Ti$_2$Rh$_3$ in Immm by DFT-PBEsol => volume 14.4 Å³ per atom